DFT results

## intermetallic Zr2PdNi3In2 (P-4m2)
HSE results
theoretical electronic band gap: 0.0 eV